Simulation summary

NaPZn [P4/nmm, No. 129], vacant P site, in the growth that favours it most / r2SCAN with HSE06 band edges (remark: further charges may be stable) / formation energy at the VBM for charge state +3: 0.97 eV / formation energy at the VBM for charge state +2: 0.76 eV / formation energy at the VBM for charge state +1: 0.72 eV / formation energy at the VBM for charge state 0: 1.95 eV / formation energy at the VBM for charge state -1: 3.30 eV
RbIn5S8 [C2/m], interstitial In, in the growth that favours it most / r2SCAN with HSE06 band edges (remark: further charges may be stable) / formation energy at the VBM for charge state +3: -3.38 eV / formation energy at the VBM for charge state +2: -1.71 eV / formation energy at the VBM for charge state +1: -0.04 eV
ordered In$_{1.5}$Al$_{0.5}$O$_{3}$ [R$\bar{3}$, No. 148], Al interstitial, in the growth that favours it most / r2SCAN with HSE06 band edges (remark: further charges may be stable) / formation energy at the VBM for charge state +3: -4.92 eV
InSbSe [Cm], As on Se's site, site 2a at 0.42 0 0.74, in the growth that favours it most / r2SCAN+rVV10 with HSE06 band edges / formation energy at the VBM for charge state +1: 0.92 eV / formation energy at the VBM for charge state 0: 1.26 eV / formation energy at the VBM for charge state -1: 1.40 eV
calcium stannate [Pnma, No. 62], La replacing Ca, in the growth that favours it most / r2SCAN with HSE06 band edges (remark: further charges may be stable) / formation energy at the VBM for charge state +1: -3.10 eV / formation energy at the VBM for charge state 0: 1.07 eV
MoSeS [P-3m1], Se on Mo's site, in the growth that favours it most / r2SCAN+rVV10 with HSE06 band edges (remark: further charges may be stable) / formation energy at the VBM for charge state +2: 4.08 eV / formation energy at the VBM for charge state +1: 3.78 eV / formation energy at the VBM for charge state 0: 3.56 eV / formation energy at the VBM for charge state -1: 4.21 eV / formation energy at the VBM for charge state -2: 5.40 eV
PKU-5 (Al4B6O15), interstitial B, in the growth that favours it most / r2SCAN with HSE06 band edges (remark: further charges may be stable) / formation energy at the VBM for charge state 0: 3.69 eV / formation energy at the VBM for charge state -1: 8.50 eV / formation energy at the VBM for charge state -2: 15.58 eV / formation energy at the VBM for charge state -3: 22.50 eV
rock-salt strontium oxide [Fm$\bar{3}$m, No. 225], Na replacing Sr, in the growth that favours it most / r2SCAN with HSE06 band edges (remark: further charges may be stable) / formation energy at the VBM for charge state +1: 1.59 eV / formation energy at the VBM for charge state 0: 0.98 eV / formation energy at the VBM for charge state -1: 1.81 eV